gallium aluminum nitride GaAl₂N₃ (Cmc2₁), Mg_Ga, 1 out of 4 / HSE06 / calculated HOMO-LUMO energy gap ΔE_HL: 0.000 eV
Mo1 Se1 Te3 W1 (P3m1), v_Te⁰ (site 3 of 3), supercell of 24 atoms / rev-vdW-DF2 / calculated HOMO-LUMO energy gap ΔE_HL: 0.259 eV
Cd1 Ge1 Te4 Tl2 (I4̄2m) / LDA / calculated HOMO-LUMO energy gap ΔE_HL: 0.000 eV
2H-tin disulfide (P3̄m1), Ga_Sn, 1 out of 9 / r2SCAN / calculated HOMO-LUMO energy gap ΔE_HL: 0.000 eV
Al2 P1 Sb1 (P4̄m2), Al_Sb⁰, supercell of 32 atoms / LDA (remark: doubtful: the moment doesn't fit the electron count, so bands are partly filled on this k-mesh) / calculated HOMO-LUMO energy gap ΔE_HL: 0.000 eV
tin silicide SnSi₇ (P4̄3m), Sn_Si⁰ (next to 4 Si), supercell of 32 atoms / AM05 / calculated HOMO-LUMO energy gap ΔE_HL: 0.102 eV
SnGeSeTe (Pmn21), Bi substituting for Sn, under -3% of biaxial strain in the (010) plane (on the ordered crystal's own axes), 12.5% Bi / LDA / calculated HOMO-LUMO energy gap ΔE_HL: 0.000 eV
indium gallium selenide InGa₃Se₄ (P3m1), v_Se⁰ (site 2 of 4), supercell of 32 atoms / HSE06@PBE / calculated HOMO-LUMO energy gap ΔE_HL: 0.614 eV